First-principles data

YZr2N3 (yttrium zirconium nitride) (space group P-3m1, no. 164) was studied in PBEsol, where its ρ_0λ within the basal plane equals 9.613 10⁻¹⁶ Ω m², its ρ × λ parallel to the c axis equals 13.45 10⁻¹⁶ Ω m², its ν (Hill average) equals 0.227, its longitudinal acoustic velocity (polycrystalline average) equals 8.000 km/s, its aggregate shear-wave velocity V_S equals 4.754 km/s and its Debye characteristic temperature from elastic data equals 675.7 K. intermetallic PtRu (space group R-3m, no. 166) (constrained to the PtCu lattice) was studied in PBEsol, where its ρ_0λ within the basal plane equals 4.014 10⁻¹⁶ Ω m² and its ρ × λ parallel to the c axis equals 3.759 10⁻¹⁶ Ω m².